Compound & Symmetry & System & Theory & Remark & Result & measured \\
\hline
ordered K$_{1.25}$Li$_{0.75}$O & P$\bar{4}$3m & - & DFT-PBEsol & - & Γ-point frequency of the computational cell's topmost phonon branch 394.2 1/cm & - \\
AlPdRhZr(100) surface & I$\bar{4}$m2 & t$_{film}$ = 6.2 Å & DFT-PBEsol & - & work function 4.02 eV & - \\
Al$_2$Ti$_6$C(111) surface & Fm$\bar{3}$m & t$_{film}$ = 14.1 Å & DFT-PBEsol & - & DOS near E$_F$ (about ±0.2 eV) 1.275 states/eV per atom; spin polarisation in the vicinity of the Fermi level 17.76 %; maximum local spin moment 0.296 μB & - \\
wolframite-type WMgO$_4$ & P2/c & - & RS-DDH & - & computed widest band gap in the vicinity of the Fermi level 5.591 eV; computed energy separation between the highest filled and lowest empty states 5.591 eV & band gap = 4.06 eV (wolframite, direct, optical absorption) \\
TiSbP$_3$ & Pm & - & hybrid DFT (HSE06) & - & formation energy -0.23 eV per atom & - \\
ordered Sn$_{0.4375}$Ge$_{0.5625}$ & Cm & neutral germanium monovacancy (site 3 of 9), periodic cell with 48 atoms & DFT (r2SCAN) & - & maximum change in position of a host atom 2.116 Å & - \\
TiV2Ru & F-43m & neutral V-on-Ti antisite, 32-atom cell & DFT (r2SCAN) & - & DOS near E$_F$ (about ±0.4 eV) 1.106 states/eV per atom & - \\
ordered In$_{0.75}$Ga$_{0.25}$P$_{0.25}$Sb$_{0.75}$(11$\bar{2}$0) surface & R3m & t$_{film}$ = 4.4 Å & hybrid DFT (HSE06) & - & EA 3.53 eV & - \\
AlFeCe$_3$S$_7$ & P6$_3$ & neutral sulfur monovacancy (site 1 of 3), 24-atom cell, μ$_i$ = μ$_i$(pure element) & PET-OMat-S (machine-learned potential) & - & formation energy E$_f$ 3.52 eV & - \\
Sc3AuGa2 & P4/mmm & (110) surface, 4.8 Å film & DFT (r2SCAN) & - & work function 3.92 eV & - \\
Pd5AuIn6 & P2/m & neutral Au-on-Pd antisite (site 1 of 3), 24-atom cell & hybrid DFT (HSE06) & doubtful & DOS near E$_F$ (about ±0.4 eV) 0.254 states/eV per atom & - \\
ZrLa$_2$SrO$_6$ & R3 & - & SevenNet-l3i5 (machine-learned potential) & - & K$_0$ 101 GPa & - \\
NaHF$_2$(001) surface & Pnnm & t$_{film}$ = 6.9 Å & SCAN+rVV10 & - & computed bandgap energy 7.45 eV & - \\
V$_2$ZnO$_6$(110) surface & Amm2 & t$_{film}$ = 7.4 Å & DFT-PBEsol & - & ionization energy 7.65 eV & - \\
V3Ru4Ni & I4/mmm & (100) surface, 8.4 Å film & BEEF-vdW & doubtful: it includes the strain energy of another functional's geometry & surface energy per unit area 2.54 J/m2 & - \\
NiCuSbS$_3$(001) surface & P2$_1$2$_1$2$_1$ & t$_{film}$ = 12.1 Å & hybrid DFT (HSE06) & - & surface energy per unit area 0.19 J/m2 & - \\
Sc$_3$SiN & - & (100) surface slab, roughly 9 angstroms thick, using the ordered phase's crystallographic axes & hybrid DFT (HSE06) & - & DOS near E$_F$ (about ±0.2 eV) 0.613 states/eV per atom & - \\
BaSr2Sc2O6 & I4/mmm & Bi substituting for Sr, 1 in 6 & DFT-PBEsol & doubtful & total spin magnetic moment of the cell 0.125 μB; maximum local spin moment 0.004 μB & - \\
ZrBrCl & R3m & 2D sheet, 2 ML & HSE06+D3(BJ) & - & computed bandgap energy 1.09 eV & - \\
ordered Ta$_{0.25}$Nb$_{0.75}$As$_{0.25}$P$_{0.75}$ & Cm & - & vdW-DF3-opt1 & - & DOS near E$_F$ (about ±0.4 eV) 0.256 states/eV per atom & - \\
FeCr$_3$Mo$_2$ & R$\bar{3}$m & - & DFT (r2SCAN) & - & unit-cell parameter a 4.693 Å; lattice constant c 11.88 Å; mass per unit volume 8.878 g/cm3; average nearest-neighbour interatomic distance 2.492 Å; average distance between Cr and its 6 nearest neighbours 2.364 Å & - \\
RhSeI & P2$_1$/m & - & DFT (r2SCAN) & doubtful: it includes the strain energy of another functional's geometry & formation energy -0.50 eV per atom & - \\
BaSnS3 & Pnma & (010) surface, 3.9 Å film & HSEsol & - & computed bandgap energy 3.75 eV & - \\
La2RhSe & R-3m & (11-20) surface, 6.2 Å film & hybrid DFT (HSE06) & - & work function 2.97 eV & - \\
ordered SrTe$_{0.1}$S$_{0.1}$Se$_{0.8}$ & Cmmm & - & MACE-MPA-0 (machine-learned potential) & - & mixing energy relative to Sr$_5$SSe$_4$ and Sr$_5$TeSe$_4$ in the I4/mmm structure 4.774 meV atom⁻¹ & - \\
Bi4STe5 & P1 & Se substituting for Te (site 5 of 5), 1 in 15 & PET-OMat-S+D3(BJ) (machine-learned potential) & - & substitutional energy -0.21 eV & - \\
CrAl8 & I4/mmm & - & PBEsol+DMFT & - & maximum long-time d-shell magnetic moment in the paramagnetic phase 2.563 μB; max. instantaneous d moment 3.068 μB & - \\
AlIrMnNb & F$\bar{4}$3m & - & hybrid DFT (HSE06) & doubtful: the average over energy may be far from the value at the Fermi level itself, and can even change the other way & DOS near E$_F$ (about ±0.4 eV) 0.014 states/eV per atom & - \\
NiMgO$_3$ & R$\bar{3}$ & - & hybrid DFT (HSE06) & - & computed bandgap energy 3.21 eV & - \\
ordered Hf$_{0.8}$Zr$_{0.2}$S$_{0.8}$Se$_{1.2}$ & Cm & - & HSE06+D3(BJ) & doubtful & conduction-band effective mass 0.63 m_e & - \\
PdY$_2$Se(11$\bar{2}$0) surface & R$\bar{3}$m & t$_{film}$ = 3.9 Å & SevenNet-l3i5 (machine-learned potential) & - & surface energy per unit area 0.71 J/m2 & - \\
Ge3Si3N8 & P-6 & Hf substituting for Ge, 1 in 6 & hybrid DFT (HSE06) & - & computed widest band gap in the vicinity of the Fermi level 4.652 eV; computed energy separation between the highest filled and lowest empty states 4.652 eV & - \\